amorphous In2O3 containing an H_i defect, mean of the values at the individual sites | r²SCAN (remark: a learned potential made the glass; not checked against measurements; the RPA puts such levels lower in energy; some of its traps are shallow in r2SCAN, and may ionise in a larger cell) | transition level below conduction band (+1/-1) -1.24 eV | transition level below conduction band (+1/-1, after any downhill hop at each charge) -1.24 eV
Ta5Ge3 (I4/mcm), r2SCAN-optimized geometry | r2SCAN with spin–orbit coupling | product ρλ of resistivity and mean free path (constant mean free path, along a) 52.4 ×10⁻¹⁶ Ω m² | product ρλ of resistivity and mean free path (constant mean free path, along c) 28.0 ×10⁻¹⁶ Ω m² | product ρλ of resistivity and mean free path (constant mean free path, from the conductivity's mean over directions) 40.6 ×10⁻¹⁶ Ω m²
gas-phase ion-pair formation e⁻ + SiCl(OMe)2 → Si(OMe)2⁺ + Cl⁻ + e⁻ | PBE0-D3(BJ)//ωB97X-D3(BJ) (remark: not checked against measurements) | thermochemical threshold energy at 0 K 7.79 eV
interstitial H in amorphous In-Ga-Zn oxide (In:Ga:Zn = 3:1:1), 168-atom sample no. 6, Fermi level at the conduction band minimum, against ½H2 | DD-PBE0 (remark: a learned potential made the glass; the activation energy is too high, to judge by measurements) | lowest formation energy plus long-range migration barrier (charge +1) 0.50 eV